compound, case, theory, remark, result
adsorbate-free Cu(110), "surface Cu atom (bonded to 11 Cu, and to Mo of the adsorbate; 1.1 Å below the adsorbate-free surface's top heavy atom) beside the adsorbed product of the step MoCl5 → MoCl4* + Cl*, areal coverage of 0.93 per square nanometer", RPBE ΔSCF on r²SCAN+rVV10 geometries, "its lab check passed, but had no case like this; the product may have lower forms", "binding energy of the Cu 2p3/2 photoemission line (zero at the Fermi level, calibrated using one measured line) 932.69 eV; ΔBE(Cu 2p3/2) vs. the substrate peak -0.12 eV"
bare Rh(111), "Cu atom (in C5H7CuO2; bonded to 2 O, and to 3 Rh of the surface) of the adsorbed product of the step Cu(acac)2 → Cu(acac)* + acac*, coverage 1.01 per nm²", PBEsol ΔSCF on r²SCAN+rVV10 geometries, "its lab check passed, but had no case like this; its calibration, in a metal, may not carry over; the product may have lower forms; less sure for a transition metal in a compound", "binding energy of the Cu 2p3/2 photoemission line (zero at the Fermi level, calibrated using one measured line) 931.60 eV"
bare Cu2O(111), "surface Cu atom (bonded to O; 1.1 Å below the adsorbate-free surface's top heavy atom; one of 4 alike) beside reacted 1,3-dimethylimidazol-2-ylidene (turned into C5H8N2O (with O from the slab, with no bond to the surface)), coverage 0.81 per nm²", HSE06 ΔSCF on r²SCAN+rVV10 geometries, "its lab check passed, but had no case like this; another termination may be more stable; the surface is metastable, as it has a lower form; includes a rearrangement of the slab; its calibration, in a metal, may not carry over; other products may be lower; less sure for a transition metal in a compound", "Cu 2p3/2 BE (vs. E_vac of the adsorbate-free surface, one-point calibration to experiment) 937.66 eV"